| Crystal | Space group | Method | Result |
|---|---|---|---|
| Co2LaB2N | I4/mmm, #139 | r2SCAN | La 5d electron count per atom (filled states) 1.8; occupied La 5d band center relative to the Fermi level -3.29 eV; La 4f electron count per atom (filled states) 0.3; occupied La 4f band center relative to the Fermi level -2.27 eV; Co 3d electron count per atom (filled states) 7.9; occupied Co 3d band center relative to the Fermi level -1.56 eV |
| TaZr5Ge4 | P4/m, #83 | r2SCAN | Zr 4d electron count per atom (filled states) 3.1; occupied Zr 4d band center relative to the Fermi level -1.86 eV; Ta 5d electron count per atom (filled states) 4.0; occupied Ta 5d band center relative to the Fermi level -1.59 eV; Ge 4s electron count per atom (filled states) 1.3; occupied Ge 4s band center relative to the Fermi level -9.14 eV |